Simulation summary

Compound; Space group; System; Method; Remark; Electron effective mass m* [m_e]
C5H4Br2OS2; C2/c, no. 15; at 2 GPa; rVV10; -; 1.02
C8H7SbS2; P21, no. 4; -; rVV10; -; 1.24
W4S3Se5; Pm, no. 6; +0.8% biaxial strain in the (001) plane; rev-vdW-DF2; doubtful; 0.52
Rb3K2CuAsP; R-3m; R-3m order with 100% unlike pairs; DFT-PBEsol; -; 0.21